Computed values

Formula  Symmetry  Functional  Real part of the relative permittivity at 633 nm  Imaginary part of the dielectric function at 633 nm
Ga3IrRu2  P4/mmm  r²SCAN  2.6  8.6
Sn2LiBr6  Pnnm  r²SCAN+rVV10  5.2  0.56
Rh5MoSc2B2  P4/mbm  r²SCAN  11  20
GaIrNi2  P4/mmm  r²SCAN  -1.9  20
AlCuPtPd  F-43m  r²SCAN  -7.2  13
GaNbFe2  P4/mmm  r²SCAN  5.8  31
SnGa2  Fd-3m  r²SCAN  -58  18
GaZn5  P4/mmm  r²SCAN  -34  17
TiYAs2  R-3m  r²SCAN  9.3  12
GaNiTa4  I422  r²SCAN  1.4  20
B2 CdEr  -  r²SCAN  -0.20  17
Sn2PtSr  Immm  r²SCAN  -0.24  14